DFT results

## Co₆TiSi₆ (space group P6/mmm)
GGA-PBEsol results
wavenumber of the lowest-lying optical phonon at the Brillouin zone centre (negative if imaginary): -107.2 cm-1

## BaPt2Ga2 (space group P4/nmm), (100) surface, 6.7 Å film
r²SCAN results
work function Φ: 3.4 eV

## hexagonal pentavanadium trisilicide, As dopant on a Si site (As_Si), 1-in-12 replacement
MACE-MPA-0 (machine-learned potential) results
ΔE_sub: 0.2 eV

## Bi₃PS₃ (010) surface (space group P2₁/m), t_film = 10.2 Å
PBEsol+D3(BJ) results
electron affinity (EA): 4.6 eV

## GaAuHf₄N₂ (space group P6̄m2)
GGA-PBEsol results
average DOS within approximately ±0.2 eV of the Fermi level: 0.368 states/eV per atom
Voigt–Reuss–Hill shear modulus: 96.61 GPa
aggregate Young's modulus Y (VRH): 245.7 GPa
stiffness matrix element C11: 297.3 GPa
stiffness matrix element C12: 98.78 GPa
stiffness matrix element C13: 129.7 GPa

## InAuZr (space group P6₃mc)
GGA-PBEsol results
ΔEf: -0.5 eV/atom

## aluminium antimonide (110) surface (space group P4₂/mnm), t_film = 13.3 Å
r²SCAN+D3(BJ) results
electron affinity (EA): 4.2 eV
expt.: AlSb (F-43m): electron affinity = 3.6 eV (single crystal, (110) face, 300 K)

## CdI2-type silicon(IV) sulfide, Nb dopant on a Si site (Nb_Si), 1-in-9 replacement
HSE06+D3(BJ) results
calculated widest gap in the density of states around EF: 0.872 eV
calculated HOMO-LUMO energy gap ΔEHL: 0.149 eV
total magnetization of the cell: 1 Bohr magnetons
max. atomic spin moment ms: 0.623 Bohr magnetons